First-principles data

r2SCAN+rVV10 run on otherwise clean Si(001)-2×1, reaction SiH3* → SiH2* + H* (decomposition of an adsorbed fragment; the group's H moves to a surface Si atom that is three or more bonds from its site, and its Si atom bonds to a surface Si atom that is two bonds from its site) at the two atoms of one dimer (Si-SiH3 and Si-H), 2.36 nm² cell (remark: a bare dimer is flat rather than buckled in some state) finished: zero-point correction to the activation barrier = -0.10 eV, ΔZPE of reaction = 0.02 eV
r2SCAN+rVV10 run on OH-terminated α-cristobalite SiO2(101) with 4.9 OH nm⁻² as single silanols, reaction O-InMe2* + NH2 → O-InMe(CH2)* + NH3 (hydrogen abstraction by a radical; following O-H* + InMe3 → O-InMe2* + CH4; the grafted In is bonded to one O and one OH of the surface), simulation cell of area 1.63 nm² finished: ΔZPE (adsorbed reactants → transition state) = -0.08 eV, ZPE contribution to the barrier height measured from the separated reactants = -0.02 eV, ZPE(separated products) − ZPE(separated reactants) = 0.04 eV
r2SCAN+rVV10 run on clean Si(001)-2×1 whose outermost atomic layer is Ge, reaction SiH2Cl2(g) → SiHCl2* + H* (dissociative adsorption) at the two atoms of one dimer (bare Ge and bare Ge), surface supercell of 2.36 nm² finished: zero-point vibrational energy (ZPVE) correction to the barrier height, measured from the adsorbed state = -0.04 eV, zero-point vibrational energy (ZPVE) correction to the TS energy, relative to the separated reactants = -0.02 eV, zero-point correction to E_ads before reaction = 0.01 eV, zero-point vibrational contribution to the energy of reaction, with the separated reactants as the zero of energy and the product as the final state = 0.01 eV